{"compound": "surface reaction Al(CH3)Br_ads → AlBr_ads + CH3_ads on Al3Ti(110), Al termination", "method": "rev-vdW-DF2", "remark": "this method missed its lab check; the top lies below the separated reactants or products", "forward activation barrier from the adsorbed reactant [eV]": 0.45}
{"compound": "TiO2:Mg,Ta (α-PbO2 type, 2 Mg_Ti + 4 Ta_Ti per 12 f.u.)", "system": "fully optimized lattice, most stable atomic arrangement found", "method": "LDA", "remark": "the same calculation in r2SCAN+rVV10 missed its lab check; these methods wrongly put other TiO2 phases below rutile; the α-PbO2-type cell's phonons weren't tested", "ΔE vs. rutile [meV per formula unit]": -22.4}
{"compound": "CHCHCHCHCHO* + O* -> CCHCHCHCHO* + OH* on Ni (111)", "method": "rev-vdW-DF2", "length of the breaking C-H bond in the transition state [Å]": 1.43, "H-O bond length in the transition state (forming bond) [Å]": 1.29, "TS imaginary mode frequency with a frozen slab (absolute value) [cm⁻¹]": 1640, "Q_ads^TS (Bader, net) [e]": -1.64, "zero-point energy contribution to the forward activation barrier [eV]": -0.14}
{"compound": "tetragonal (P42/nmc) Hf0.5Zr0.5O2 with Ti on 6.25% of the cation sites", "system": "stress-free, one quasi-random Hf15Zr15Ti2O64 cell", "method": "r2SCAN+rVV10", "effective coordination of Ti atoms": 4.3, "mean bond length around Ti [Å]": 1.893, "effective coordination of Hf atoms": 6.4, "mean bond length around Hf [Å]": 2.126, "effective coordination of Zr atoms": 6.6, "mean bond length around Zr [Å]": 2.148}
{"compound": "Ga2O3 in the amorphous state", "system": "O atom (bonded to 3 Ga; 2.46 Å from the defect) at an O vacancy holding two H (charge 0; as two H on metals; the missing O was bonded to 3 Ga; nearest metals Ga at 1.7 Å, Ga at 1.9 Å, Ga at 2.1 Å, Ga at 2.9 Å and Ga at 3.2 Å)", "method": "r2SCAN", "remark": "such values missed their lab check; a learned potential made the glass", "C_Q (e²qQ/h) of ¹⁷O [MHz]": 3.45, "η_Q": 0.72}
{"compound": "C", "space_group": "Fd-3m, No. 227", "system": "complex formed by a H interstitial and a lattice vacancy, charge 0, spin 3/2, about C3v symmetry, nucleus: C with 4 C at 1.54 Å, 2.52 Å from the atom with the most spin, mean of 3 alike, the higher in isotropic coupling's size of 2 such", "method": "DD-PBE0 on HSE06 geometries", "remark": "a state with opposed spins is lower; not HSE06's ground state", "¹³C Fermi contact term a [MHz]": 3.96, "¹³C anisotropic hyperfine parameter b (A∥ = a + 2b) [MHz]": -0.43, "N↑ − N↓ in the atom's Voronoi cell [electrons]": 0.014}
{"compound": "gaseous Cr(acac)2⁻", "system": "quartet, anion of: bis(acetylacetonato)chromium", "method": "ωB97X-D3(BJ)", "zero-point energy [eV]": 6.085}
{"compound": "amorphous oxide with a metal composition of In:Ga:Zn = 2:1:1", "system": "In atom (bonded to 5 O; 3.66 Å from the defect) at interstitial H (charge +1; as a hydroxyl; nearest metals Zn at 2.6 Å, In at 2.6 Å, In at 2.6 Å, Zn at 3.0 Å and Ga at 3.0 Å)", "method": "r2SCAN", "remark": "such values missed their lab check, which had only other elements; a learned potential made the glass", "¹¹⁵In nuclear quadrupole coupling constant (C_Q) [MHz]": 160, "η_Q": 0.75}
{"compound": "initially bare Si(100), with buckled dimers (p(2×2)), after adsorbing 1.7 Cl per nm²", "system": "1.18 nm² cell", "method": "r2SCAN+rVV10", "mean net atomic charge (Bader) of added Cl with 1 Si neighbors [e]": -0.78, "mean Cl-Si bond distance for added Cl coordinated to 1 Si [Å]": 2.071}
{"compound": "Si3Ge (P-4m2 phase) in which phosphorus substitutes for 6.25% of the germanium (7.5×10²⁰ P atoms per cubic centimeter)", "system": "atomically ordered alloy, neutral dopants on a regular lattice, r2SCAN cell of the dopant-free crystal, SOC off", "method": "HSE06 on r2SCAN geometries", "remark": "this method missed its lab check", "theoretical energy gap change of the dopant-free host with an equal number of excess electrons in a homogeneous neutralizing background [eV]": -0.038}
{"compound": "bare C54-TiSi2(001)", "system": "surface Ti atom (bonded to H and 8 Si; level with the adsorbate-free surface's top heavy atom) beside intact adsorbed SiHMe3, coverage 0.64 per nm²", "method": "r2SCAN ΔSCF on r2SCAN+rVV10 geometries", "remark": "its lab check passed, but had no case like this; the thin slab distorts; the surface is metastable, as it has a lower form; its calibration, in a metal, may not carry over; at best metastable, as a reacted form is lower", "Ti 2p3/2 core-electron binding energy (CEBE) from E_F on a scale anchored to one measured line [eV]": 453.78}
{"compound": "AlH2(CH3) adsorbed on Al/Sc-terminated Al3Sc(111)", "method": "RPBE//rev-vdW-DF2", "remark": "the same calculation in rev-vdW-DF2 missed its lab check on binding energies; some starts fell apart, so it may be short-lived", "harmonic-oscillator adsorption free energy at 10 Pa, 200 °C [eV]": -0.16, "harmonic-oscillator adsorption free energy at 10 Pa, 300 °C [eV]": 0.09, "harmonic-oscillator adsorption free energy at 10 Pa, 400 °C [eV]": 0.35}